Crystal & Space group & Case & Functional & Specific surface energy [J/m^2] \\
\hline
MoPd$_5$(10$\bar{1}$0) surface & P$\bar{6}$2m & thickness t = 16.5 Å & r²SCAN & 1.8 \\